Simulation summary

- Sn5Te6 (space group C2/m), (110) surface, slab: large: the study of adsorption in HSE06+D4 (starting from r2SCAN's structures) H adsorption energy (HSE06+D4) 0.32 eV